When MgCuO2 in P-6m2 is calculated with DFT-PBEsol, the density of states N(E) averaged over approximately E_F ± 0.4 eV is 0.414 states/eV per atom.